Calculated properties

| formula | system | functional | remark | migration barrier of the pair of substitutional Cl and a vacancy on Cu sites (along [-101]) [eV] | migration barrier of the pair of substitutional Cl and a vacancy on Cu sites (along [1-21]) [eV] |
|---|---|---|---|---|---|
| Cl diffusion along the coincidence interface of Cu(111) with N-terminated TiN(111) | matched at 4:3 surface cells, rotated by 30°, TiN strained by -2.4% and -2.4% | RPBE | the same calculation in r2SCAN missed its lab check; an idealized interface | 0.69 | 0.69 |